Computed values

Y3In5O12 in Ia-3d, no. 230; r²SCAN; formation energy from the elements -2.50 eV/atom
YCu6Si2 in I4/mmm, no. 139; r²SCAN; net magnetization 0.00 μB per atom